DFT results

Task: estimate the r2SCAN+rVV10 result for K$_2$S$_4$Si (space group C2/m, #12).
Answer: Si–S nearest-neighbor distance 2.05 Å, shortest S–S bond length 2.10 Å and K–S nearest-neighbor distance 3.14 Å

Q: What does r2SCAN+rVV10 give for CsPbScTe$_3$ (space group P2$_1$/m, #11)?
A: The Sc–Te nearest-neighbor distance is 2.88 Å, the Pb–Te nearest-neighbor distance is 2.94 Å and the Cs–Te nearest-neighbor distance is 3.69 Å.

Task: estimate the DFT (r2SCAN) result for Pd2AuZn (space group P4/mmm).
Answer: Pd–Zn nearest-neighbor distance 2.59 Å and Pd–Au nearest-neighbor distance 2.84 Å

Q: What does DFT (r2SCAN) give for LiPb2IO6 (space group C2/m)?
A: The I–O nearest-neighbor distance is 1.88 Å, the Li–O nearest-neighbor distance is 2.14 Å and the Pb–O nearest-neighbor distance is 2.63 Å.

Task: estimate the r2SCAN+rVV10 result for C$_2$H$_{12}$BI$_3$N$_2$ (space group P2$_1$/m, #11).
Answer: H–N nearest-neighbor distance 1.02 Å, C–H nearest-neighbor distance 1.09 Å, H–B nearest-neighbor distance 1.20 Å, H–I nearest-neighbor distance 2.78 Å and shortest I–I bond length 2.89 Å

Q: What does DFT (r2SCAN) give for BaSr2Ca2F10 (space group I4/mmm)?
A: The Ca–F nearest-neighbor distance is 2.41 Å, the Sr–F nearest-neighbor distance is 2.49 Å and the Ba–F nearest-neighbor distance is 2.62 Å.

Task: estimate the DFT (r2SCAN) result for In$_2$PtSr (space group Cmcm, #63).
Answer: Pt–In nearest-neighbor distance 2.79 Å and Sr–Pt nearest-neighbor distance 3.09 Å

Task: estimate the DFT (r2SCAN) result for FePt6Zn (space group P4/mmm).
Answer: Fe–Pt nearest-neighbor distance 2.73 Å, shortest Pt–Pt bond length 2.73 Å and Pt–Zn nearest-neighbor distance 2.75 Å

Task: estimate the r2SCAN+U result for CK$_2$Mn$_3$O$_{11}$V$_2$ (space group P6$_3$/m, #176).
Answer: C–O nearest-neighbor distance 1.29 Å, V–O nearest-neighbor distance 1.69 Å, Mn–O nearest-neighbor distance 2.11 Å and K–O nearest-neighbor distance 2.77 Å

Q: What does r2SCAN+rVV10 give for Br$_2$Mg$_2$Se (space group R$\bar{3}$m, #166)?
A: The Mg–Br nearest-neighbor distance is 2.67 Å and the Mg–Se nearest-neighbor distance is 2.73 Å.

Task: estimate the r2SCAN+U result for AgCl$_6$LiPu (space group P$\bar{3}$1c, #163).
Answer: Li–Cl nearest-neighbor distance 2.58 Å, Pu–Cl nearest-neighbor distance 2.61 Å and Ag–Cl nearest-neighbor distance 2.75 Å

Task: estimate the DFT (r2SCAN) result for AlCrV$_4$ (space group P2/m, #10).
Answer: shortest Al–Al bond length 2.54 Å, shortest Cr–Cr bond length 2.54 Å and shortest V–V bond length 2.54 Å

Q: What does DFT (r2SCAN) give for Ga$_5$InSr$_5$ (space group P$\bar{6}$m2, #187)?
A: The shortest Ga–Ga bond length is 2.67 Å, the Sr–Ga nearest-neighbor distance is 3.29 Å and the Sr–In nearest-neighbor distance is 3.35 Å.

Q: What does r2SCAN+rVV10 give for Br$_6$Cu$_2$SnTl$_2$ (space group C2/m, #12)?
A: The Cu–Br nearest-neighbor distance is 2.34 Å, the Sn–Br nearest-neighbor distance is 2.93 Å and the Tl–Br nearest-neighbor distance is 3.30 Å.

Task: estimate the r2SCAN+U result for Cl$_2$F$_5$Mn$_2$Rb$_3$ (space group I4/mmm, #139).
Answer: Mn–F nearest-neighbor distance 2.08 Å, Mn–Cl nearest-neighbor distance 2.53 Å and Rb–F nearest-neighbor distance 2.99 Å

Q: What does DFT (r2SCAN) give for As$_2$Co$_6$MgP$_2$ (space group Amm2, #38)?
A: The Co–P nearest-neighbor distance is 2.16 Å, the Co–As nearest-neighbor distance is 2.26 Å and the Mg–P nearest-neighbor distance is 2.70 Å.

Task: estimate the DFT (r2SCAN) result for Hf6CoTe2 (space group P-62m).
Answer: Hf–Co nearest-neighbor distance 2.55 Å and Hf–Te nearest-neighbor distance 2.95 Å

Task: estimate the DFT (r2SCAN) result for Al$_2$Cu$_2$IrPtTi$_2$ (space group P$\bar{4}$m2, #115).
Answer: Ti–Cu nearest-neighbor distance 2.62 Å, Ti–Ir nearest-neighbor distance 2.62 Å, Cu–Al nearest-neighbor distance 2.63 Å, Ir–Al nearest-neighbor distance 2.63 Å and Pt–Al nearest-neighbor distance 2.64 Å

Task: estimate the DFT (r2SCAN) result for larsenite (O$_4$PbSiZn).
Answer: Si–O nearest-neighbor distance 1.61 Å, Zn–O nearest-neighbor distance 1.89 Å and Pb–O nearest-neighbor distance 2.27 Å

Q: What does DFT (r2SCAN) give for BaCs$_2$O$_4$ (space group I$\bar{4}$2d, #122)?
A: The shortest O–O bond length is 1.50 Å, the Ba–O nearest-neighbor distance is 2.68 Å and the Cs–O nearest-neighbor distance is 2.91 Å.

Task: estimate the r2SCAN+rVV10 result for BaBi$_2$Pd (space group Cmcm, #63).
Answer: Pd–Bi nearest-neighbor distance 2.72 Å and Ba–Bi nearest-neighbor distance 3.68 Å

Task: estimate the DFT (r2SCAN) result for AgO$_6$Se$_2$Tl (space group C2/c, #15).
Answer: Se–O nearest-neighbor distance 1.69 Å, Tl–O nearest-neighbor distance 2.22 Å and Ag–O nearest-neighbor distance 2.38 Å

Task: estimate the r2SCAN+U+rVV10 result for Cl$_5$FFr$_2$V (space group I4mm, #107).
Answer: V–F nearest-neighbor distance 1.77 Å, V–Cl nearest-neighbor distance 2.31 Å and Fr–Cl nearest-neighbor distance 3.60 Å

Q: What does DFT (r2SCAN) give for MgPd$_2$Ti (space group Fm$\bar{3}$m, #225)?
A: The Mg–Pd nearest-neighbor distance is 2.73 Å and the Ti–Pd nearest-neighbor distance is 2.73 Å.